r²SCAN+rVV10 predicts that the reaction GaCl(g) → GaCl* (adsorption of a growth species) on clean (110) surface of AlAs (simulation cell of area 1.36 nm²) has a shortest bond from the adsorbed Ga to the surface's As of 2.63 Å, a shortest bond from the adsorbed Ga to the surface's Al of 2.76 Å and a shortest bond from the adsorbed Cl to the surface's Al of 2.27 Å.